the reaction Ir(CH2CHCHCH2)(Cp)* → Ir(CH2CHCHCH2)* + (Cp)* on Ir(111) precovered with 1.9 (Cp) per nm² (1.61 nm² cell) was studied in rev-vdW-DF2 (remark: the layer has a lower arrangement that the search missed; DFT didn't follow the whole path), where its TS Ir···C distance (bond cleavage) equals 2.18 angstrom, its ν‡ (magnitude of the imaginary frequency, fixed slab) equals 106 cm^-1, its net Bader charge of the adsorbate at the transition state equals 0.11 e and its change in forward activation energy on including zero-point energy equals -0.09 eV.